[DFT-r2SCAN] K2NiPbO4 in No. 10, spin polarisation off: atomic volume = 14.1 Å^3/atom
[DFT-PBEsol] Ba2HfBiO6 in No. 148: formation energy from the elements = -2.68 eV atom⁻¹
[DFT-PBEsol] Hf2ZnAl in No. 123: atomic volume = 17.7 Å^3/atom
[optPBE-vdW] ZrRuFeSn in F-43m, on the lattice of ZrRuFeGe: maximum spin magnetic moment on a single atom = 0.000 μ_B, νH = 0.300, polycrystalline P-wave velocity = 6.507 km s⁻¹, vt (polycrystal) = 3.479 km s⁻¹, θD from elastic constants = 471.4 K